DFT results

1. La₂RhSn₄(010) surface [Amm2], thickness t = 6.9 Å: optB88-vdW (remark: doubtful: the cell's symmetry or starting geometry may have kept it from a lower structure) DOS within ~0.2 eV of E_F 0.903 states/eV per atom
2. Ta₃W(0001) surface [R-3m], thickness t = 5.6 Å: r2SCAN+SOC DOS within ~0.2 eV of E_F 1.016 states/eV per atom
3. CaZn2Bi2 [P-3m1]: LDA DOS within ~0.2 eV of E_F 0.085 states/eV per atom
4. MgInSnBi, (110)-oriented slab, thickness t ≈ 7 Å (ordered-cell indices), Tl substitution at the outermost In sites: PBEsol (remark: doubtful) DOS within ~0.2 eV of E_F 0.518 states/eV per atom